{"compound": "amorphous InGaZnO4 of low density (4.75 g/cm³)", "system": "Ga atom (bonded to 4 O; 2.30 Å from the defect) at an O vacancy (charge +2; the missing O was bonded to 1 In, 1 Ga and 1 Zn; nearest metals Zn at 1.7 Å, In at 2.3 Å, Ga at 2.3 Å, Ga at 3.3 Å and Zn at 3.5 Å)", "method": "LAK on r²SCAN geometries", "remark": "such values missed their lab check; a learned potential made the glass", "quadrupole interaction constant C_Q of the ⁷¹Ga nucleus [MHz]": 23.9}